We ran r2SCAN meta-GGA on NaSi₂BO₆ [P4₃] and found that its ε_∞ is 2.42, its min. optical phonon freq. is 68 cm^-1, its wavenumber of the highest vibrational mode at the Brillouin zone center with TO–LO splitting is 1226 cm^-1 and its spectral width with ε′ < 0 between 770 and 1250 cm⁻¹ is 145 cm^-1.

When Pb₂SnIF₅ [Cm] is calculated with r2SCAN meta-GGA, the ε_∞ is 4.44.

We ran r2SCAN meta-GGA on TlC₂O₂ [C2/m] and found that its ε_∞ is 4.15.

When Nd2UO6 [P-3m1] is calculated with r2SCAN meta-GGA, the ε_∞ is 5.47, the min ω_opt(Γ) is 88 cm^-1, the wavenumber of the highest vibrational mode at the Brillouin zone center with TO–LO splitting is 765 cm^-1 and the average polar-mode frequency ⟨ω⟩ is 238 cm^-1.